DFT results

Al(CH$_3$)$_3$Br* → Al(CH$_3$)$_2$Br* + CH$_3$* on Al-terminated Al$_3$Ti(110) | harmonic transition-state theory on RPBE//rev-vdW-DF2 (remark: only an estimate, as no saddle converged; further bonds break past the saddle) | log10 of the rate constant of the forward reaction in s⁻¹ at 200 °C: 9.8 | log10 of the rate constant of the forward reaction in s⁻¹ at 300 °C: 10.4 | log10 of the rate constant of the forward reaction in s⁻¹ at 400 °C: 10.7